Simulation summary

amorphous indium gallium zinc oxide with an atomic ratio of In:Ga:Zn = 3:2:1, O atom (bonded to 1 In and 2 Ga; 2.62 Å from the defect) at an O vacancy holding one H (charge +1; as H on metal; the missing O was bonded to 3 In and 1 Ga; nearest metals In at 2.1 Å, In at 2.3 Å, In at 2.3 Å, Ga at 2.4 Å and Ga at 3.7 Å)
functional: HSE06 on r2SCAN geometries
remark: such values missed their lab check; a learned potential made the glass
NQCC C_Q for ¹⁷O: 5.29 MHz

tetragonal SrTiO3 (space group I4/mcm), Re on Ti's site, net spin 2 μB at charge +1 and 3 μB at charge 0
functional: HSE06 + one-dimensional multiphonon theory
remark: the carrier changes its orbital on the way; depends on the cell's size; may include a distortion of the host itself; such values missed their lab check badly, and real capture can be far faster
σn (direct multiphonon, 300 K, q = +1): 1.6e-14 cm²
σn (direct multiphonon, 150 K, q = +1): 2.5e-14 cm²
σn (direct multiphonon, 450 K, q = +1): 1.1e-14 cm²
electron trapping coefficient at 300 K via direct multiphonon emission, trap charge state +1 prior to capture: 1.8e-07 cm³/s
thermal activation energy of σn near 300 K, electron capture at q = +1: -0.02 eV

parallel bilayer of H-WTe2 on PtS2 in AbC BcB stacking, sites labeled bottom to top, uppercase for anions and lowercase for cations, strained to the same lattice parameter
functional: r2SCAN+rVV10
remark: not checked against measurements
VBM at K relative to the vacuum level above: -4.896 eV
contribution of layer 1 from the bottom to the valence band maximum: 2 %
contribution of layer 2 from the bottom to the valence band maximum: 98 %
E_CBM at wave vector 0.70 × ΓK w.r.t. the vacuum above the top surface: -4.360 eV
proportion of the conduction-band-edge state localised in layer 1 from the bottom: 95 %
proportion of the conduction-band-edge state localised in layer 2 from the bottom: 5 %

indium zinc oxide (amorphous, 1 In per 1 Zn), O atom (bonded to 1 In and 3 Zn; 3.77 Å from the defect) at an O vacancy with one H 2.3 Å away (charge -1; as H on metal; the missing O was bonded to 1 In and 3 Zn; the metals nearest to the vacant site are In at 1.9 Å, Zn at 2.0 Å, Zn at 2.2 Å, Zn at 2.2 Å and In at 3.0 Å)
functional: r2SCAN
remark: not checked against measurements; a learned potential made the glass; it may ionize in a larger cell; metals trap two of the electrons, and in HSE06 such forms are almost never as stable as charge +1; without the cell's charged background, about 0.2 eV higher per unit of positive charge; with the core hole its sign may differ
initial-state oxygen 1s core-electron binding energy minus its mean value in the film without defects: -0.16 eV
initial-state ΔBE(O 1s) vs. the same atom without the defect: 0.03 eV